Compound & System & Theory & Stretched Mo-Cl bond length in the TS geometry (bond breaking) [Å] & TS imaginary mode frequency with a frozen slab (absolute value) [cm^-1] & net QTAIM charge on the adsorbate in the transition state [e] & E$_{ZPE}$(TS) − E$_{ZPE}$(IS) [eV] \\
\hline
MoO$_{2}$Cl$_{2}$* → MoO$_{2}$Cl* + Cl* on Mo-precovered, Si-terminated Mo$_{3}$Si(110) (17.7 Mo/nm²) & slab area 1.35 × 10⁻¹⁴ cm² per cell & rev-vdW-DF2 & 3.08 & 64 & -2.26 & -0.01 \\